crystal & symmetry & system & functional & remark & result \\
\hline
adsorbate-free (111) surface of CoSi2 with Si/Co/Si as its top three atomic layers & - & C atom (in C4F5; bonded to 2 C, and to Co of the surface) of reacted hexafluorobutadiene (split into C4F5 (on Co and Si) and F (on Si)), coverage 0.91 per nm² & PBEsol ΔSCF on r2SCAN+rVV10 geometries & its lab check passed, but had no case like this; other products may be lower & binding energy of the C 1s photoemission line (zero at the Fermi level, calibrated using one measured line) 283.36 eV \\
gas-phase reaction Al(acac)(CH3)2 → Al(CH3C(O)CHC(CH2)O)(CH3) + CH4 & - & acac: acetylacetonate & r2SCAN-D4//PBE0-D3(BJ) & the same calculation in ωB97M-V missed its lab check & molar enthalpy of reaction at 298 K 104.7 kJ/mol \\
Si(100)-(2×1):F with F–Si–Si–F dimers & - & N atom (bonded to 2 C, and to Si of the surface) of intact adsorbed pyridine, coverage 0.85 per nm² & r2SCAN ΔSCF on r2SCAN+rVV10 geometries & at best metastable, as a reacted form is lower; less sure, as electrons probably drifted into a level that the hole pulls down & nitrogen 1s ionisation energy referred to the adsorbate-free surface's vacuum level after calibration against a single measured line 406.68 eV \\
Cu(111) (clean surface) & - & reaction C2H3O2* + NH3 → AcOH + NH2* at a full inhibitor layer of acetic acid (bound by AcOH → C2H3O2* + ½ H2; 6.7 per nm²), 1.48 nm² cell & r2SCAN+rVV10 & this method missed its lab check on layers' densities and losses; includes a rearrangement of the surface; other bonds change too & activation energy from the adsorbed state 0.82 eV \\
unimolecular decomposition of GeClI2(g) to GeClI(g) and I(g) & - & - & r2SCAN-D4//ωB97X-D3(BJ) & not checked against measurements & dissociation energy at 0 K 1.13 eV \\
otherwise H-covered Ge(110) & - & reaction AsCl3(g) → AsCl2* + Cl* (dissociative adsorption) at two bonded surface atoms (bare Ge and bare Ge), 1.36 nm² cell & HSE06-D3(BJ)//r2SCAN+rVV10 with a ωB97M-V cluster correction & r2SCAN+rVV10 missed its lab check on barriers & activation barrier relative to the adsorbed state 0.27 eV; apparent activation energy (TS relative to the separated reactants) -0.32 eV; barrier for the reverse reaction 1.96 eV; ΔE‡_overall, largest rise from any state to a subsequent one 0.27 eV \\
indium gallium zinc oxide & R3m & P substitutional on Zn (P_Zn) & r2SCAN & - & distance between P and its nearest neighbor O in the +3 charge state 1.55 Å; Δr(P) from the lattice site, q = +3 0.18 Å \\
isolated neutral Sc–Sb atom pair & - & lowest electronic state found, relative to the separate atoms & scalar-relativistic ωB97M-V & not checked against measurements & pair potential V(r) at r = 0.25 Å 10958.2 eV; pair potential V(r) at r = 0.3 Å 7129.1 eV; pair potential V(r) at r = 0.35 Å 4806.8 eV; pair potential V(r) at r = 0.4 Å 3373.9 eV; pair potential V(r) at r = 0.45 Å 2450.1 eV; pair potential V(r) at r = 0.5 Å 1832.1 eV \\